Calculated properties

In2TeSe2 [I41md] by r2SCAN+rVV10 -> ω_max 239 cm^-1, highest LO phonon frequency at Γ 239 cm^-1, average phonon frequency ⟨ω⟩ 124 cm^-1, Debye temp. (from avg. phonon frequency) 238 K, largest phonon band gap 17 cm^-1, vibrational zero-point energy 23.1 meV atom⁻¹
NbOF3 (niobium oxytrifluoride) [Cmcm] by r2SCAN+rVV10 -> ω_max 1031 cm^-1, highest LO phonon frequency at Γ 1031 cm^-1, average phonon frequency ⟨ω⟩ 324 cm^-1, Debye temp. (from avg. phonon frequency) 621 K, largest phonon band gap 20 cm^-1, vibrational zero-point energy 60.2 meV atom⁻¹
InCa2N [Cmcm] by r2SCAN -> ω_max 497 cm^-1, average phonon frequency ⟨ω⟩ 211 cm^-1, Debye temp. (from avg. phonon frequency) 405 K, largest phonon band gap 0 cm^-1, vibrational zero-point energy 39.3 meV atom⁻¹, cv at 298 K 0.429 kJ/(kg K)
C24H20BRb (rubidium tetraphenylborate) [I-42m] by r2SCAN+rVV10 -> ω_max 3168 cm^-1, average phonon frequency ⟨ω⟩ 1171 cm^-1, Debye temp. (from avg. phonon frequency) 2246 K, largest phonon band gap 1520 cm^-1, vibrational zero-point energy 217.7 meV atom⁻¹, cv at 298 K 0.956 kJ/(kg K)
NaAgZr2F11 [P-1] by r2SCAN -> ω_max 656 cm^-1, highest LO phonon frequency at Γ 656 cm^-1, average phonon frequency ⟨ω⟩ 257 cm^-1, Debye temp. (from avg. phonon frequency) 494 K, largest phonon band gap 36 cm^-1, vibrational zero-point energy 47.9 meV atom⁻¹
GaVRu2 [Fm-3m] by r2SCAN -> ω_max 333 cm^-1, average phonon frequency ⟨ω⟩ 203 cm^-1, Debye temp. (from avg. phonon frequency) 389 K, largest phonon band gap 0 cm^-1, vibrational zero-point energy 37.7 meV atom⁻¹, cv at 298 K 0.284 kJ/(kg K)
In2NiBiO6 [R3] by r2SCAN+U (remark: may be too low, without LO-TO splitting) -> ω_max 584 cm^-1
PtBa3Se2 [Immm] by r2SCAN+rVV10 -> ω_max 166 cm^-1, highest LO phonon frequency at Γ 166 cm^-1, average phonon frequency ⟨ω⟩ 89 cm^-1, Debye temp. (from avg. phonon frequency) 170 K, largest phonon band gap 0 cm^-1, vibrational zero-point energy 16.5 meV atom⁻¹